Crystal & Symmetry & Method & Result \\
\hline
Ga$_{2}$RuMg & #63 & r2SCAN meta-GGA & interband imaginary permittivity ε″ at 3 eV 14; interband imaginary permittivity ε″ at 5 eV 12 \\
Zn$_{2}$Ni$_{3}$Si & #65 & r2SCAN meta-GGA & interband imaginary permittivity ε″ at 0.5 eV 66; interband imaginary permittivity ε″ at 0.75 eV 22; interband imaginary permittivity ε″ at 1 eV 11; interband imaginary permittivity ε″ at 1.25 eV 9.0; interband imaginary permittivity ε″ at 1.5 eV 9.3; interband imaginary permittivity ε″ at 2 eV 9.5 \\
La2CuAl7 & P-4m2 & r2SCAN meta-GGA & interband imaginary permittivity ε″ at 0.5 eV 78; interband imaginary permittivity ε″ at 0.75 eV 55; interband imaginary permittivity ε″ at 1 eV 42; interband imaginary permittivity ε″ at 1.25 eV 40; interband imaginary permittivity ε″ at 1.5 eV 34; interband imaginary permittivity ε″ at 2 eV 29 \\
GaHf$_{4}$C$_{2}$As & #187 & r2SCAN meta-GGA & interband imaginary permittivity ε″ at 0.5 eV 23; interband imaginary permittivity ε″ at 0.75 eV 17; interband imaginary permittivity ε″ at 1 eV 16; interband imaginary permittivity ε″ at 1.25 eV 16; interband imaginary permittivity ε″ at 1.5 eV 20; interband imaginary permittivity ε″ at 2 eV 14 \\
Rh$_{4}$Sc$_{5}$La & #123 & r2SCAN meta-GGA & interband imaginary permittivity ε″ at 3 eV 7.2; interband imaginary permittivity ε″ at 5 eV 11 \\
SnPdCe & #62 & r2SCAN meta-GGA & interband imaginary permittivity ε″ at 0.5 eV 37; interband imaginary permittivity ε″ at 0.75 eV 22; interband imaginary permittivity ε″ at 1 eV 27; interband imaginary permittivity ε″ at 1.25 eV 26; interband imaginary permittivity ε″ at 1.5 eV 19; interband imaginary permittivity ε″ at 2 eV 17 \\
AlIn$_{2}$Pd$_{5}$ & #55 & r2SCAN meta-GGA & interband imaginary permittivity ε″ at 3 eV 8.9; interband imaginary permittivity ε″ at 5 eV 6.3 \\
TaSiSe & #129 & r²SCAN+rVV10 & interband imaginary permittivity ε″ at 3 eV 13; interband imaginary permittivity ε″ at 5 eV 11 \\
AuPt$_{2}$Ca$_{2}$ & #15 & r2SCAN meta-GGA & interband imaginary permittivity ε″ at 3 eV 11; interband imaginary permittivity ε″ at 5 eV 7.2 \\
Sc2Zn3In3 & Pm & r2SCAN meta-GGA & interband imaginary permittivity ε″ at 0.5 eV 49; interband imaginary permittivity ε″ at 0.75 eV 42; interband imaginary permittivity ε″ at 1 eV 36; interband imaginary permittivity ε″ at 1.25 eV 36; interband imaginary permittivity ε″ at 1.5 eV 31; interband imaginary permittivity ε″ at 2 eV 24 \\
W$_{2}$Ta & #63 & r2SCAN meta-GGA & interband imaginary permittivity ε″ at 0.5 eV 38; interband imaginary permittivity ε″ at 0.75 eV 39; interband imaginary permittivity ε″ at 1 eV 40; interband imaginary permittivity ε″ at 1.25 eV 33; interband imaginary permittivity ε″ at 1.5 eV 28; interband imaginary permittivity ε″ at 2 eV 22 \\
InMoNb$_{14}$ & #123 & r2SCAN meta-GGA & interband imaginary permittivity ε″ at 0.5 eV 114; interband imaginary permittivity ε″ at 0.75 eV 75; interband imaginary permittivity ε″ at 1 eV 58; interband imaginary permittivity ε″ at 1.25 eV 41; interband imaginary permittivity ε″ at 1.5 eV 35; interband imaginary permittivity ε″ at 2 eV 23 \\
Ho2Mo2C3 & C2/m & r2SCAN meta-GGA & interband imaginary permittivity ε″ at 0.5 eV 35; interband imaginary permittivity ε″ at 0.75 eV 35; interband imaginary permittivity ε″ at 1 eV 24; interband imaginary permittivity ε″ at 1.25 eV 25; interband imaginary permittivity ε″ at 1.5 eV 18; interband imaginary permittivity ε″ at 2 eV 13 \\
PtAgAu & C2/m & r2SCAN meta-GGA & interband imaginary permittivity ε″ at 0.5 eV 49; interband imaginary permittivity ε″ at 0.75 eV 33; interband imaginary permittivity ε″ at 1 eV 27; interband imaginary permittivity ε″ at 1.25 eV 22; interband imaginary permittivity ε″ at 1.5 eV 21; interband imaginary permittivity ε″ at 2 eV 19 \\
AgNiCaGe & #129 & r2SCAN meta-GGA & interband imaginary permittivity ε″ at 0.5 eV 52; interband imaginary permittivity ε″ at 0.75 eV 39; interband imaginary permittivity ε″ at 1 eV 26; interband imaginary permittivity ε″ at 1.25 eV 18; interband imaginary permittivity ε″ at 1.5 eV 11; interband imaginary permittivity ε″ at 2 eV 10 \\
ordered Y$_{3}$IrTe$_{1.5}$Se$_{0.5}$ & #12 & r²SCAN+rVV10 & interband imaginary permittivity ε″ at 0.5 eV 28; interband imaginary permittivity ε″ at 0.75 eV 28; interband imaginary permittivity ε″ at 1 eV 15; interband imaginary permittivity ε″ at 1.25 eV 12; interband imaginary permittivity ε″ at 1.5 eV 9.1; interband imaginary permittivity ε″ at 2 eV 4.9 \\
Al$_{13}$Mg$_{3}$ & #38 & r2SCAN meta-GGA & interband imaginary permittivity ε″ at 0.5 eV 143; interband imaginary permittivity ε″ at 0.75 eV 83; interband imaginary permittivity ε″ at 1 eV 49; interband imaginary permittivity ε″ at 1.25 eV 31; interband imaginary permittivity ε″ at 1.5 eV 29; interband imaginary permittivity ε″ at 2 eV 31 \\
Zn$_{5}$Cu$_{4}$Sr$_{2}$ & #12 & r2SCAN meta-GGA & interband imaginary permittivity ε″ at 0.5 eV 111; interband imaginary permittivity ε″ at 0.75 eV 69; interband imaginary permittivity ε″ at 1 eV 48; interband imaginary permittivity ε″ at 1.25 eV 33; interband imaginary permittivity ε″ at 1.5 eV 21; interband imaginary permittivity ε″ at 2 eV 11 \\
SnAlV$_{4}$ & #65 & r2SCAN meta-GGA & interband imaginary permittivity ε″ at 3 eV 24; interband imaginary permittivity ε″ at 5 eV 8.8 \\
AlGaCuTi & #47 & r2SCAN meta-GGA & interband imaginary permittivity ε″ at 0.5 eV 24; interband imaginary permittivity ε″ at 0.75 eV 23; interband imaginary permittivity ε″ at 1 eV 22; interband imaginary permittivity ε″ at 1.25 eV 19; interband imaginary permittivity ε″ at 1.5 eV 17; interband imaginary permittivity ε″ at 2 eV 17 \\
In$_{2}$YLa & #225 & r2SCAN meta-GGA & interband imaginary permittivity ε″ at 0.5 eV 13; interband imaginary permittivity ε″ at 0.75 eV 25; interband imaginary permittivity ε″ at 1 eV 33; interband imaginary permittivity ε″ at 1.25 eV 51; interband imaginary permittivity ε″ at 1.5 eV 36; interband imaginary permittivity ε″ at 2 eV 23 \\
La2Rh3GaSi4 & P-4m2 & r2SCAN meta-GGA & interband imaginary permittivity ε″ at 0.5 eV 65; interband imaginary permittivity ε″ at 0.75 eV 37; interband imaginary permittivity ε″ at 1 eV 30; interband imaginary permittivity ε″ at 1.25 eV 27; interband imaginary permittivity ε″ at 1.5 eV 19; interband imaginary permittivity ε″ at 2 eV 14 \\
AlInPt & #62 & r2SCAN meta-GGA & interband imaginary permittivity ε″ at 0.5 eV 92; interband imaginary permittivity ε″ at 0.75 eV 64; interband imaginary permittivity ε″ at 1 eV 43; interband imaginary permittivity ε″ at 1.25 eV 30; interband imaginary permittivity ε″ at 1.5 eV 21; interband imaginary permittivity ε″ at 2 eV 16 \\
LaPt4In4 & P63/mmc & r2SCAN meta-GGA & interband imaginary permittivity ε″ at 3 eV 10; interband imaginary permittivity ε″ at 5 eV 8.5 \\
InBa$_{2}$O & #63 & r²SCAN+rVV10 & interband imaginary permittivity ε″ at 0.5 eV 17; interband imaginary permittivity ε″ at 0.75 eV 9.4; interband imaginary permittivity ε″ at 1 eV 8.7; interband imaginary permittivity ε″ at 1.25 eV 11; interband imaginary permittivity ε″ at 1.5 eV 14; interband imaginary permittivity ε″ at 2 eV 16 \\
SrCu6Ga4 & P-6m2 & r2SCAN meta-GGA & interband imaginary permittivity ε″ at 0.5 eV 111; interband imaginary permittivity ε″ at 0.75 eV 64; interband imaginary permittivity ε″ at 1 eV 43; interband imaginary permittivity ε″ at 1.25 eV 28; interband imaginary permittivity ε″ at 1.5 eV 18; interband imaginary permittivity ε″ at 2 eV 12 \\
La$_{10}$Sb$_{3}$Te$_{3}$ & #189 & r²SCAN+rVV10 & interband imaginary permittivity ε″ at 0.5 eV 40; interband imaginary permittivity ε″ at 0.75 eV 35; interband imaginary permittivity ε″ at 1 eV 31; interband imaginary permittivity ε″ at 1.25 eV 22; interband imaginary permittivity ε″ at 1.5 eV 16; interband imaginary permittivity ε″ at 2 eV 7.8 \\
GaInCoLa$_{2}$ & #123 & r2SCAN meta-GGA & interband imaginary permittivity ε″ at 3 eV 10; interband imaginary permittivity ε″ at 5 eV 7.9 \\
In$_{5}$CuSr & #123 & r2SCAN meta-GGA & interband imaginary permittivity ε″ at 3 eV 8.3; interband imaginary permittivity ε″ at 5 eV 3.8 \\
ScMgSe$_{2}$ & #166 & r2SCAN meta-GGA & interband imaginary permittivity ε″ at 0.5 eV 11; interband imaginary permittivity ε″ at 0.75 eV 4.2; interband imaginary permittivity ε″ at 1 eV 3.3; interband imaginary permittivity ε″ at 1.25 eV 2.4; interband imaginary permittivity ε″ at 1.5 eV 2.0; interband imaginary permittivity ε″ at 2 eV 1.4 \\
Mg6RhAg5 & Immm & r2SCAN meta-GGA & interband imaginary permittivity ε″ at 3 eV 6.0; interband imaginary permittivity ε″ at 5 eV 3.4 \\
HfMo7 & Im-3m & r2SCAN meta-GGA & interband imaginary permittivity ε″ at 0.5 eV 59; interband imaginary permittivity ε″ at 0.75 eV 42; interband imaginary permittivity ε″ at 1 eV 34; interband imaginary permittivity ε″ at 1.25 eV 35; interband imaginary permittivity ε″ at 1.5 eV 33; interband imaginary permittivity ε″ at 2 eV 33 \\